- Co<sub>2</sub>CuAl<sub>3</sub> (P4/mmm, No. 123): r²SCAN (remark: doubtful: the average over energy may be far from the value at the Fermi level itself, and can even change the other way) density of electronic states g(E) within roughly 0.4 eV on either side of the Fermi level 0.374 states/eV per atom
- WPt<sub>6</sub>Ag (P4/mmm, No. 123): MS-B86bl density of electronic states g(E) within roughly 0.4 eV on either side of the Fermi level 0.678 states/eV per atom
- ZrPd<sub>5</sub>Zn<sub>4</sub> (P4/mmm, No. 123), In<sub>Zn</sub> (site 2 of 2), 1/16 substitution: r²SCAN+SOC density of electronic states g(E) within roughly 0.4 eV on either side of the Fermi level 0.426 states/eV per atom
- Ti<sub>8</sub>Ru<sub>3</sub>Pd (P4/mmm, No. 123), Ti<sub>Ru</sub><sup>0</sup> (site 1 of 2), 48-atom host supercell: r²SCAN density of electronic states g(E) within roughly 0.4 eV on either side of the Fermi level 0.928 states/eV per atom
- HfNb2WN4 (P-6m2), neutral W vacancy, 32-atom cell: HSE06 density of electronic states g(E) within roughly 0.4 eV on either side of the Fermi level 0.220 states/eV per atom
- Mo<sub>4</sub>Co<sub>3</sub> (Cmmm, No. 65), Mo<sub>Co</sub><sup>0</sup>, 28-atom host supercell: HSE06 density of electronic states g(E) within roughly 0.4 eV on either side of the Fermi level 0.670 states/eV per atom
- Y<sub>5</sub>Ge<sub>3</sub> (Fmmm, No. 69), C<sub>i</sub><sup>0</sup>, 32-atom host supercell: N12 density of electronic states g(E) within roughly 0.4 eV on either side of the Fermi level 0.824 states/eV per atom
- Ni<sub>2</sub>Cu<sub>7</sub> (P-31m, No. 162), V<sub>Ni</sub><sup>0</sup>, 27-atom host supercell: HISS density of electronic states g(E) within roughly 0.4 eV on either side of the Fermi level 0.266 states/eV per atom